{"formula": "polar-oriented GaN with Si3N4 overlayers", "case": "Si atom (bonded to 1 O at 1.64 Å and 3 N at 1.75 to 1.80 Å; bonded to the added O; 1.0 Å into the amorphous Si3N4 from the interface at the N face (000-1) of GaN) at a Si dangling bond (backed by three N) with added OH (charge 0; 1.4 Å into the amorphous Si3N4 from the interface at the N face (000-1) of GaN) in a stack", "xc": "r²SCAN ΔSCF on HSE06 geometries", "remark": "atoms' shifts narrowly missed their lab check; one small model of the interface; the frozen core made Si's shifts 12% too large in test molecules", "core-level Si 2p binding-energy shift (relative to the same atom without the defect) [eV]": 0.50}
{"formula": "ZB gallium arsenide", "case": "Se(As)–Si(As) complex, charge 0, atom: Si with 4 Ga at 2.37 to 2.38 Å, part of the defect", "xc": "r²SCAN ΔSCF", "remark": "such values missed their lab check; one k-point can split like atoms by about 0.3 eV; the frozen core may make Si's shifts 10 to 20% too large", "core-level Si 2p binding-energy shift (relative to Si on Ga's site at charge +1) [eV]": -2.72, "initial-state part of the Si 2p shift (relative to Si on Ga's site at charge +1) [eV]": -2.66, "final-state (screening) part of the Si 2p shift (relative to Si on Ga's site at charge +1) [eV]": -0.06}
{"formula": "amorphous SiO2 capped with amorphous HfO2", "case": "Si atom (bonded to 4 O at 1.59 to 1.72 Å; 3.8 Å from the defect's centre; 1.7 Å into the amorphous SiO2 from the interface) at an O vacancy with added H (charge +3; 0.9 Å into the amorphous HfO2 from the interface) in a stack", "xc": "HSE06 ΔSCF", "remark": "atoms' shifts narrowly missed their lab check; one small model of the interface; includes a wider rearrangement of the stack; atoms move off their sites; the passivant doesn't stay bonded at the defect; the frozen core made Si's shifts 12% too large in test molecules", "core-level Si 2p binding-energy shift (relative to the mean line inside the amorphous SiO2 without the defect) [eV]": 1.46}
{"formula": "Si3N4 with an overlayer of SiO2", "case": "Si atom (bonded to 2 O at 1.62 to 1.63 Å, 1 N at 1.73 Å and 1 Si at 2.38 Å; 1.4 Å from the defect's centre; 0.5 Å into the amorphous SiO2 from the interface) at an O vacancy (charge 0; 0.4 Å into the amorphous SiO2 from the interface) in a stack", "xc": "r²SCAN ΔSCF on HSE06 geometries", "remark": "atoms' shifts narrowly missed their lab check; one small model of the interface; the frozen core made Si's shifts 12% too large in test molecules; includes this model's interface dipole", "core-level Si 2p binding-energy shift (relative to the mean line inside the amorphous Si3N4 without the defect) [eV]": 0.12}
{"formula": "SiO2/Si0.75Ge0.25(110) stack with the Si0.75Ge0.25 coherently strained to silicon", "case": "Si atom (bonded to 4 Si at 2.35 to 2.42 Å; 1.3 Å from the defect's centre; 0.5 Å into the Si0.75Ge0.25 from the interface) at an O vacancy (charge 0; 0.6 Å into the amorphous SiO2 from the interface) in a stack", "xc": "HSE06 ΔSCF", "remark": "atoms' shifts narrowly missed their lab check; one small model of the interface; the frozen core made Si's shifts 12% too large in test molecules", "core-level Si 2p binding-energy shift (relative to the mean line inside the Si0.75Ge0.25 without the defect) [eV]": 0.03}
{"formula": "Si(001)–SiO2 interface model 2", "case": "Si atom (bonded to 2 O at 1.61 to 1.62 Å, 1 Cl at 2.04 Å and 1 Si at 2.36 Å; bonded to the added Cl; 0.8 Å into the Si from the interface) at a regular Si-Si bond with added Cl (charge 0; spin moment 1 μB; 1.0 Å into the Si from the interface) in a stack", "xc": "HSE06 ΔSCF", "remark": "atoms' shifts narrowly missed their lab check; one small model of the interface; the mean of any spin-split line; the named bond stays whole, and another breaks; the frozen core made Si's shifts 12% too large in test molecules", "core-level Si 2p binding-energy shift (relative to the same atom without the defect) [eV]": 0.76}
{"formula": "Hf0.5Zr0.5O2 (orthorhombic, (100) orientation) on SiO2 (amorphous)", "case": "Si atom (bonded to 3 O at 1.63 Å and 1 Si at 2.39 Å; 1.4 Å from the defect's centre; 3.3 Å into the amorphous SiO2 from the interface) at an O vacancy (charge 0; 3.0 Å into the amorphous SiO2 from the interface) in a stack", "xc": "r²SCAN ΔSCF on HSE06 geometries", "remark": "atoms' shifts narrowly missed their lab check; one small model of the interface; the alloy is an ordered stand-in; the frozen core made Si's shifts 12% too large in test molecules", "core-level Si 2p binding-energy shift (relative to the same atom without the defect) [eV]": -0.76}
{"formula": "SiO2 on the polar faces of GaN", "case": "Si atom (bonded to 3 O at 1.60 to 1.97 Å and 1 Si at 2.39 Å; 0.9 Å from the defect's centre; 2.0 Å into the amorphous SiO2 from the interface at the N face (000-1) of GaN) at an O vacancy (charge 0; 2.7 Å into the amorphous SiO2 from the interface at the N face (000-1) of GaN) in a stack", "xc": "r²SCAN ΔSCF on HSE06 geometries", "remark": "atoms' shifts narrowly missed their lab check; one small model of the interface; the frozen core made Si's shifts 12% too large in test molecules", "core-level Si 2p binding-energy shift (relative to the mean line inside the amorphous SiO2 without the defect) [eV]": -0.24}
{"formula": "HfO2/SiO2/Si(001)", "case": "Si atom (bonded to 1 O at 1.68 Å and 3 Si at 2.39 to 2.49 Å; 1.3 Å from the defect's centre; 0.3 Å into the Si from the Si/SiO2 interface at the channel's upper face) at an O vacancy (charge 0; 0.1 Å into the amorphous SiO2 from the Si/SiO2 interface at the channel's upper face) in a stack", "xc": "PBEsol ΔSCF on HSE06 geometries", "remark": "atoms' shifts narrowly missed their lab check; one small model of the interface; the frozen core made Si's shifts 12% too large in test molecules", "core-level Si 2p binding-energy shift (relative to the mean line inside the Si without the defect) [eV]": 1.22, "initial-state part of the Si 2p shift (relative to the mean line inside the Si without the defect) [eV]": 1.00, "final-state (screening) part of the Si 2p shift (relative to the mean line inside the Si without the defect) [eV]": 0.22}
{"formula": "a-SiO2/a-InGaZnO4 stack (model 2)", "case": "Si atom (bonded to 3 O at 1.61 to 1.62 Å and 1 N at 1.69 Å; bonded to the added N; 5.2 Å into the amorphous SiO2 from the other interface) at an O vacancy with added NH (charge 0; 6.3 Å into the amorphous SiO2 from the interface) in a stack", "xc": "HSE06 ΔSCF", "remark": "atoms' shifts narrowly missed their lab check; one small model of the interface; the frozen core made Si's shifts 12% too large in test molecules", "core-level Si 2p binding-energy shift (relative to the same atom without the defect) [eV]": -0.42}
{"formula": "Si4O5N2/Si(001) interface", "case": "Si atom (bonded to 1 H at 1.58 Å, 1 O at 1.66 Å, 1 F at 1.70 Å and 2 Si at 2.34 to 2.39 Å; bonded to the added F; 0.9 Å into the Si from the interface) at a regular Si-Si bond with added F (charge -1; 1.0 Å into the Si from the interface) in a stack", "xc": "HSE06 ΔSCF", "remark": "atoms' shifts narrowly missed their lab check; one small model of the interface; atoms move off their sites; a bond of the stack has broken; the frozen core made Si's shifts 12% too large in test molecules", "core-level Si 2p binding-energy shift (relative to the same atom without the defect) [eV]": -0.70}
{"formula": "monoclinic zirconia", "case": "F(O)–Si(Zr) complex, charge -1, on the O site with 4 Zr at 2.15 to 2.27 Å, atom: Si with 3 O at 1.74 to 1.79 Å, part of the defect", "xc": "HSE06 ΔSCF on r²SCAN geometries", "remark": "such values missed their lab check; the frozen core may make Si's shifts 10 to 20% too large", "core-level Si 2p binding-energy shift (relative to Si on Zr's site at charge 0) [eV]": -3.15}
{"formula": "Si0.5Ge0.5 biaxially strained to match the underlying Si(001) substrate", "case": "Si atom (bonded to 3 Si at 2.35 to 2.39 Å; 2.1 Å from the defect's centre; 0.7 Å into the Si0.5Ge0.5 from the interface) at a Si vacancy (charge -1; spin moment 1 μB; 2.1 Å into the Si0.5Ge0.5 from the interface) in a stack", "xc": "r²SCAN ΔSCF on HSE06 geometries", "remark": "atoms' shifts narrowly missed their lab check; one small model of the interface; the mean of any spin-split line; includes a move of the unpaired electrons, which photoemission may not show; the frozen core made Si's shifts 12% too large in test molecules", "core-level Si 2p binding-energy shift (relative to the mean line inside the Si0.5Ge0.5 without the defect) [eV]": -0.87}
{"formula": "hexagonal La2O3", "sg": "P-3m1", "case": "F on O's site next to Si on La's site, charge +2, on the O site with 6 La at 2.73 Å, atom: Si with 4 O at 1.65 to 1.68 Å, part of the defect", "xc": "HSE06 ΔSCF on r²SCAN geometries", "remark": "such values missed their lab check; the frozen core may make Si's shifts 10 to 20% too large", "core-level Si 2p binding-energy shift (relative to Si on La's site at charge +1) [eV]": 0.10}
{"formula": "SiO2 on the polar faces of 4H-SiC", "case": "Si atom (bonded to 4 C at 1.91 to 2.01 Å; 2.8 Å from the defect's centre; 1.1 Å into the 4H-SiC from the interface at the C face (000-1) of 4H-SiC) at an O vacancy (charge 0; 0.7 Å into the amorphous SiO2 from the interface at the C face (000-1) of 4H-SiC) in a stack", "xc": "PBEsol ΔSCF on HSE06 geometries", "remark": "atoms' shifts narrowly missed their lab check; one small model of the interface; the frozen core made Si's shifts 12% too large in test molecules", "core-level Si 2p binding-energy shift (relative to the same atom without the defect) [eV]": 0.37, "initial-state part of the Si 2p shift (relative to the same atom without the defect) [eV]": 0.41, "final-state (screening) part of the Si 2p shift (relative to the same atom without the defect) [eV]": -0.04}
{"formula": "polar-oriented Al0.25Ga0.75N with Si3N4 overlayers", "case": "Si atom (bonded to 4 N at 1.74 to 1.91 Å; 4.1 Å from the defect's centre; 2.2 Å into the amorphous Si3N4 from the interface at the metal face (0001) of Al0.25Ga0.75N) at a Ga dangling bond (backed by three N) (charge +1; 1.1 Å into the Al0.25Ga0.75N from the interface at the metal face (0001) of Al0.25Ga0.75N) in a stack", "xc": "HSE06 ΔSCF", "remark": "atoms' shifts narrowly missed their lab check; one small model of the interface; the frozen core made Si's shifts 12% too large in test molecules", "core-level Si 2p binding-energy shift (relative to the mean line inside the amorphous Si3N4 without the defect) [eV]": 0.92}